First-principles data

Within r2SCAN, the Va_As[0] defect (site 3 of 4) in Ga₃BAs₄ (space group P3m1, no. 156) (32-atom cell, μi = μi(pure element)) is found to have a defect formation enthalpy ΔHf of 3.14 eV.